DFT results

| compound | symmetry | theory | effective mass of holes in a direction inclined at 11° to [1−11] [m_e] | valence-band hole effective mass at an angle of 24° to a [m_e] | effective mass of holes in a direction inclined at 7° to [1−1−1] [m_e] |
|---|---|---|---|---|---|
| C9H10N4O2S | P-1 | r2SCAN+rVV10 | 2.2 | 2.7 | 26 |